First-principles data

compound, symmetry, method, remark, formation energy referenced to the P6422 phases of SiO2 and GeO2 [meV/atom]
Si2GeO6, "C222, no. 21", vdW-DF-cx, doubtful: the cell and its end members may not have kept one structure, 10.11